r²SCAN+U predicts that Cu2SeO6 (space group No. 2) has a volume of 13 Å³ per atom. r²SCAN gives Ta3TiN6 (space group No. 63) a volume of 12 Å³ per atom. r²SCAN+rVV10 gives Al2O5C (space group No. 29) a volume of 10 Å³ per atom. r²SCAN+rVV10 predicts that FeTaAs2 (space group No. 62) has a volume of 16 Å³ per atom.